Computed values

We ran r2SCAN+rVV10 on a C atom (bonded to 2 H and 2 C) of intact adsorbed EtCOOH on dried non-crystalline SiO2 with strained, surface-exposed Si and free OH at an areal density of 1.4 nm⁻² (surface coverage 0.69 nm⁻²) (remark: one small patch, and a learned potential made the glass; the surface is metastable, as it has a lower form; at best metastable, as a reacted form is lower) and found that its C-H bond distance is 1.09 Å, its minimum C–C bond length is 1.48 Å, its longest C–C bond length is 1.54 Å and its height h above the top non-H atom of the adsorbate-free slab is 1.5 Å.